Computed values

Crystal; Symmetry; Case; Functional; Remark; Result
gas-phase reaction Ir(acac)(CO)2 → Ir(acac)(CO) + CO; -; acac: acetylacetonato; a collision-limit estimate on r2SCAN-D4//PBE0-D3(BJ); not checked against measurements; "log10(k∞,max/s⁻¹) at 200 °C -15.8; log10(k∞,max/s⁻¹) at 300 °C -9.9; log10(k∞,max/s⁻¹) at 400 °C -5.7"
amorphous Hf2Si2O5N2; -; reaction Hf-O + H2O → Hf-OH + H-O of one molecule with one Hf-O bond, at one 2.36 Å bond picked as typical, with the attacked Hf bonded to 6 O and 1 N, and the leaving O to 3 Hf at angles of 91° and 124° to the bond; PBE0-D3(BJ) on r2SCAN+rVV10 geometries; a learned potential made the glass; "theoretical Eg (Γ point, unreacted cell without the molecule) 5.32 eV; theoretical cell bandgap at the Γ point with the molecule adjacent, prior to reaction 5.27 eV; theoretical E_LUMO − E_HOMO at Γ for the TS cell 5.21 eV; theoretical Γ–Γ gap of the periodic cell in the product configuration 5.23 eV"
gas-phase reaction CH3CH2CH3 → C2H5 + CH3; -; -; r2SCAN+rVV10//PBE0-D3(BJ); -; ΔH_298K of reaction 336.6 kJ mol⁻¹
N_O in amorphous In-Ga-Zn-O (In:Ga:Zn = 4:1:1); -; O site, defect-free cell: d(O–Ga) = 1.98 Å, d(O–Zn) = 2.05 Å, d(O–In) = 2.11, 2.21 Å; HSE06 (relaxed in HSE06); "a learned potential made the glass; not checked against measurements, and a related check on crystals missed; one site in one model; may include the glass's own relaxation; includes a lasting rearrangement of the glass"; "(+/0) donor level below the conduction band 0.08 eV; (+/-) transition level above the valence band 1.79 eV; (+/0) donor level above the valence band 2.27 eV"
disordered RuO2 layer on Ru(0001), with 3.8 OH per nm² (a model of ruthenium's native oxide); -; "reaction O-[C4H12NSi]* + MoCl5 → O-MoCl4* + [C4H12NSi]Cl* at a full inhibitor layer of bis(dimethylamino)dimethylsilane (bound by SiMe2(NMe2)2 + H* → SiC4H12N* + C2H7N; 1.9 per nm²), less one molecule per cell,, 1.57 nm² cell, gas at 10 Pa"; transition-state theory on rev-vdW-DF2//r2SCAN+rVV10; "not checked against measurements; a lower path may exist; from a constrained structure, not a true saddle; its electronic state is in doubt; one patch of a glass that a learned potential made; the final products' energy is unknown; with estimated vibrations"; "log10 of the net turnover frequency in s⁻¹ at 250 °C, neglecting competing reactions -36.1; log10 of the net turnover frequency in s⁻¹ at 400 °C, neglecting competing reactions -25.1; log10 of the net turnover frequency in s⁻¹ at 550 °C, neglecting competing reactions -18.2"
diamond cubic silicon; -; antimony–chlorine defect pair (Sb(Si)–Cl(i)), total spin moment of 1 μB in the +1 charge state and 0 μB in the 0 charge state, with a metastable structure in the 0 charge state; r²SCAN; "one charge is never the lowest (negative U); the pair isn't bound at some charges; such values missed their lab check"; relaxation energy in charge state +1, from the equilibrium geometry of charge state 0 0.27 eV
amorphous MoO3 slab with a surface OH density of 4.1 per nm², modeling the native oxide on molybdenum; -; acetylacetone (enol) adsorbed, A = 1.46 nm² per cell; transition-state theory on optB88-vdW//r2SCAN+rVV10; "not checked against measurements; a structure isn't fully relaxed; one patch of a glass that a learned potential made"; "Ea(molecular desorption, 250 °C) in the Arrhenius rate law 1.01 eV; decadic logarithm of the molecular desorption rate constant in s⁻¹ at 150 °C 6.5; decadic logarithm of the molecular desorption rate constant in s⁻¹ at 250 °C 8.8; decadic logarithm of the molecular desorption rate constant in s⁻¹ at 350 °C 10.3; decadic logarithm of the molecular desorption rate constant in s⁻¹ at 450 °C 11.4"
Fe2P-type Pt2Ge; #189; r2SCAN-relaxed structure; LAK + Boltzmann transport with a constant mean free path; "the same calculation in r2SCAN missed its lab check; the mean Hall coefficient's sign depends on the scattering that is assumed"; "initial slope dρ_H/dB of the ordinary Hall resistivity for B ∥ a at 295 K (negative if electron-like) 5.97 ×10⁻¹⁰ m³/C; ordinary Hall resistivity per unit field ρH/B at 295 K for weak B along c (negative for electron-like conduction) -2.78 ×10⁻¹⁰ m³/C; direction-averaged initial slope dρ_H/dB of the ordinary Hall resistivity at 295 K (negative if electron-like) 3.05 ×10⁻¹⁰ m³/C"
gas-phase dissociative electron attachment e⁻ + BH2(OSiMe3) → BH(OSiMe3)⁻ (rearranged) + H; -; -; CCSD(T)//ωB97X-D3(BJ); not checked against measurements; 0 K thermochemical threshold energy 3.00 eV
gas-phase transition state leading from HCl + Si(NH2)4 to NH3 + SiCl(NH2)3; -; "singlet path, step 2 of 2; second reactant: a molecular model of an amino group; surface modeled: silicon nitride"; ωB97X-D3(BJ); -; "abs(ν_imag) 103 cm^-1; Hirshfeld fragment charge (first reactant) -0.30 e"
adsorbate-free Rh(111); -; "surface Rh atom (bonded to 9 Rh, and to Cl of the adsorbate; 0.1 Å above the adsorbate-free surface's top heavy atom; one of 4 alike) beside intact adsorbed Si2Cl6, surface concentration Γ = 1.01 nm⁻²"; r2SCAN on r2SCAN+rVV10 geometries; at best metastable, as a reacted form is lower; "Bader effective charge of rhodium in the ground state 0.02 e; Rh Bader charge (core-hole state, incl. hole charge) -0.09 e"
non-crystalline In2O3; -; O atom (neighbours In at 2.15 Å (which has 5 O), In at 2.15 Å (5 O), In at 2.18 Å (5 O), In at 2.41 Å (5 O)), melt-quench model no. 2, without defects, 1 eV smearing, energy calibration from the experimental ZnO peak position; r2SCAN with a full core hole; "not checked against measurements; a learned potential made the glass"; "absolute height of the 1st of 3 peaks in the oxygen K-edge absorption spectrum 1.22 Mb; σ_abs at O K-edge peak 2 of 3 0.68 Mb; O K-edge XAS peak height (absolute cross section, 3rd of 3 peaks) 0.50 Mb"
silanol-terminated SiO2(101) in the α-cristobalite structure, αOH = 4.9 OH/nm² (single silanols only); -; "reaction O-Hf(NEtMe)(OH)2* + H2O → O-Hf(OH)3* + HNEtMe (co-reactant's ligand exchange; following O-H* + Hf(NEtMe)4 → O-Hf(NEtMe)3* + HNEtMe and then O-Hf(NEtMe)3* + H2O → O-Hf(NEtMe)2(OH)* + HNEtMe and then O-Hf(NEtMe)2(OH)* + H2O → O-Hf(NEtMe)(OH)2* + HNEtMe; the grafted Hf is bonded to one O and one OH of the surface), A = 1.63 nm² per surface cell"; transition-state theory on HSE06-D3(BJ)//r2SCAN+rVV10; r2SCAN+rVV10 missed its lab check on barriers; "log₁₀ of the first-order rate constant for reaction from the adsorbed state, in s⁻¹, at 100 °C 11.4; log₁₀ of the first-order rate constant for reaction from the adsorbed state, in s⁻¹, at 200 °C 11.5; log₁₀ of the first-order rate constant for reaction from the adsorbed state, in s⁻¹, at 300 °C 11.6; log₁₀ of the first-order rate constant for reaction from the adsorbed state, in s⁻¹, at 400 °C 11.7"
rhombohedral ZnInGaO4 (indium gallium zinc oxide); #160; iron at the gallium position (FeGa); r2SCAN with HSE06 band edges; this method missed its lab check on levels; "ZPL energy for electron capture by the +1 charge state 1.67 eV; structural relaxation energy after a defect of charge +1 captures an electron 0.88 eV; mean energy of the phonons coupled to electron capture by a center of charge +1 79 meV; lower bound on the HR factor for electron capture at charge +1 11.2; classical electron capture barrier for charge state +1 0.18 eV; spectral width of the emission at T = 300 K (e⁻ capture, initial q = +1) 0.65 eV"
CuAu-I ordered InGaAs2; P-4m2; Ti on Ga's site, an ordered alloy, in its lowest form at each charge; DD-r2SCAN; not checked against measurements; "algebraically smallest eigenvalue of Pij, the elastic dipole tensor, in the +1 charge state with EF at the valence-band edge (positive if the crystal expands) -0.7 eV; intermediate principal value of the force dipole tensor (elastic dipole, positive for dilation of the crystal) in the +1 charge state, EF at the valence band top 3.3 eV; largest principal value of the elastic dipole tensor in charge state +1 with the Fermi level at the VBM (positive for lattice expansion) 3.3 eV"
gas-phase reaction HfCl4 + HOSiH2OSiH2OH → Hf(OSiH2OSiH2OH)Cl3 + HCl; -; "path: direct proton transfer from the second OH; second reactant: a molecular model of a pair of neighbouring silanols; surface modeled: silica"; transition-state theory with Eckart tunneling on PW6B95-D3(BJ)//ωB97X-D3(BJ); "not checked against measurements; overstated, as the saddle lies below the reactants"; "log10 of the high-pressure-limit rate constant (cm³ molecule⁻¹ s⁻¹) at 100 °C -9.6; log10 of the high-pressure-limit rate constant (cm³ molecule⁻¹ s⁻¹) at 200 °C -10.0; log10 of the high-pressure-limit rate constant (cm³ molecule⁻¹ s⁻¹) at 300 °C -10.8; log10 of the high-pressure-limit rate constant (cm³ molecule⁻¹ s⁻¹) at 400 °C -11.5"
SiCl4 + bare WC(0001) (W-terminated) system; -; adsorbed without dissociation, 1.14/nm²; r2SCAN+rVV10; at best metastable, as a reacted form is lower in r2SCAN+rVV10; "E_def,surf 0.06 eV; adsorbate distortion energy 0.02 eV; interaction energy between the distorted adsorbate and distorted surface -0.90 eV; nonlocal correlation contribution to the adsorption energy (dispersion) -0.58 eV; zero-point vibrational energy difference upon adsorption 0.01 eV; highest adsorbate harmonic frequency 598 cm^-1"
In-Ga-Zn oxide (amorphous, 5:1:3 metal atomic ratio); -; "O atom (bonded to 3 In and 1 Zn; to 3 In without the defect; 3.58 Å from the defect) at an O vacancy holding two H (charge 0; as two H on metals; the missing O was bonded to 3 In and 1 Zn; nearest metals In at 2.0 Å, In at 2.5 Å, Zn at 2.5 Å, In at 2.7 Å and In at 2.8 Å)"; r²SCAN; "not checked against measurements; a learned potential made the glass; includes a lasting rearrangement of the glass; with the core hole its sign may differ"; "initial-state O 1s binding energy relative to the average for oxygen in the defect-free film 0.00 eV; O 1s binding energy shift in the initial-state approximation, relative to the same atom without the defect 0.26 eV"
gas-phase reaction HfCpCl3 + SiF(OSiH3)3 → HfCpCl2F + SiCl(OSiH3)3; -; "second reactant: a molecular model of a fluoride; surface modeled: silica"; ωB97X-D3(BJ); another of the model's groups binds in the highest saddle, which may lie too low; "activation entropy at 298 K and 1 bar relative to the separated reactants on the singlet surface -252.3 J/(mol K); zero-point vibrational energy contribution to the enthalpy of activation from separated reactants along the singlet path 6.8 kJ mol⁻¹"
Cu-for-Al substitution at the Σ11 (113) symmetric [1-10] tilt GB in Al3Sc (L1_2); -; 1.11 nm² per solute atom; RPBE; not checked against measurements; min E_seg vs. substitutional solute in bulk Al3Sc (E_seg < 0: segregation favored) 0.14 eV
SiH3Cl(a) → SiH2Cl(a) + H(a) on the Cu(111) facet; -; -; RPBE//rev-vdW-DF2; the reactant is unbound in this method, so this means little; transition-state energy relative to the adsorbed reactant 0.03 eV
Zr-O bond-breaking step in the wet etch of Zr(OH)3-OSi(OH)3 (cluster model of Zr silicate) by aqueous HF with H3O⁺; -; 3 extra explicit H2O, [preassociated etchant] = 1 M, via initial coordination of the entering group to the metal; ωB97M-V/SMD//B3LYP-D4; "this method missed its lab check; includes the metal's uptake of water; the metal may hold too few waters; forms with a further bridge, which can be much lower, were left out"; relative electronic energy of the product complex (separated reactants set to zero) -175.6 kJ mol⁻¹
reaction Mo((CH3)3CN)2Cl2* + O* → Mo(CH3C(CH2)(CH3)N)((CH3)3CN)Cl2* + OH* on Mo(110); -; -; harmonic transition-state theory on r2SCAN+rVV10//rev-vdW-DF2; the same calculation in rev-vdW-DF2 missed its lab check on barriers; "log10(kf/s⁻¹) at 200 °C, per site at unit coverages 0.0; log10(kf/s⁻¹) at 300 °C, per site at unit coverages 2.0; log10(kf/s⁻¹) at 400 °C, per site at unit coverages 3.5; log10 of the reverse rate coefficient in s⁻¹ per surface site at 300 °C, for unit coverages of the reacting species 4.9"
adatom of O on free-standing monolayer MoS2 (2H) under 2% biaxial compression; -; -; HSE; such sites, shapes and spins missed their lab check; "vertical height of O above the outermost atomic layer of the monolayer, charge state -1 1.46 Å; Bader charge of the O atom in charge state -1 -1.27 e"
AlN(10-10) slab with a single H adsorbed on every top-layer N and a single NH2 on every top-layer Al; -; band of the bend of NH bonded to three Al (12 modes per cell), in-plane cell area of 0.9 nm²; GGA-PBEsol; "not checked against measurements; rough, from few k-points"; infrared intensity per cell, sum of the two in-plane polarizations 2500 km/mol
aqueous reaction between the OH⁻ anion and SiF3-H that breaks the Si–H bond; -; 3 additional explicit H₂O, etchant at 1 mol L⁻¹, associative reaction path; DLPNO-CCSD(T)/CBS//B3LYP-D4 plus ωB97M-V/SMD solvation; "this method missed its lab check; the change with temperature is unreliable"; log10 k (Eyring, per bond, k in s⁻¹, 80 °C, 1 M etchant) -3.8
In-Ga-Zn oxide (amorphous, 2:1:2 metal atomic ratio); -; "O atom (neighbours Zn at 1.96 Å (which has 4 O), In at 2.08 Å (5 O), In at 2.09 Å (6 O); 3.01 Å from the defect) at an O vacancy (charge 0; the missing O was bonded to 1 In and 2 Ga; nearest metals Ga at 1.6 Å, Ga at 1.6 Å, In at 2.7 Å, Ga at 3.2 Å and Zn at 3.3 Å)"; LAK on r2SCAN geometries; "such values missed their lab check; a learned potential made the glass"; "C_Q(¹⁷O) 4.62 MHz; electric field gradient asymmetry parameter 0.32"
monoclinic HfZrO4 (HZO); #7; titanium at the hafnium position (TiHf), polar orthorhombic phase, Hf and Zr in alternate (001) planes, charge +1, spin 1/2, about C1 symmetry, nucleus: Ti with 7 O at 1.89 to 2.30 Å, part of the defect, 2.14 Å from the atom with the most spin; HSE; "transition-metal guests' couplings missed their lab check; a lower, rearranged state exists; the orbital term is left out, and may be large"; axial component of the ⁴⁷Ti hyperfine tensor, (A∥ − a_iso)/2 -0.28 MHz
near-interface Si DB (three Si back bonds) with extra F in Si2N2O/Si(001); -; 1.0 Å deep in Si, measured from interface 2; r²SCAN; "one site in one model; the site was built around H, so may be tight; a lower structure may be missing; not checked against measurements"; "energy released on trapping interstitial fluorine from 8.0 Å inside the silicon (positive if bound, Fermi energy at the silicon valence band top) 2.47 eV; Eb (relative to F_i at 8.0 Å depth in Si, EF = EV + Eg/2 of Si, positive if bound) 2.85 eV; E_bind w.r.t. interstitial F lying 8.0 Å into the Si (εF = E_CBM of Si, positive if exothermic) 2.74 eV"
amorphous ternary oxide containing indium and zinc in a mole ratio of 5 to 1; -; "In atom (bonded to 5 O and 1 H; to 6 O without the defect; 1.99 Å from the defect) at an O vacancy holding one H (charge +1; as H on metal; the missing O was bonded to 4 In and 1 Zn; nearest metals Zn at 1.9 Å, In at 2.4 Å, In at 2.6 Å, In at 2.8 Å and In at 2.8 Å)"; LAK on r2SCAN geometries; "such values missed their lab check, which had only other elements; a learned potential made the glass"; C_Q (e²qQ/h) of ¹¹⁵In 200 MHz
gas-phase protolysis NiCp2 + N2H4 → Ni(NH2NH)Cp + CpH; -; -; r2SCAN-D4//ωB97X-D3(BJ); the same calculation in ωB97M-V missed its lab check on transition metals' reaction enthalpies; 298 K reaction enthalpy 86.8 kJ mol⁻¹
gas-phase reaction InCl2(OEt) → InCl2 + OEt; -; -; a collision-limit estimate on r2SCAN-D4//PBE0-D3(BJ); not checked against measurements; "log10(k∞,max/s⁻¹) at 200 °C -9.3; log10(k∞,max/s⁻¹) at 300 °C -4.2; log10(k∞,max/s⁻¹) at 400 °C -0.7"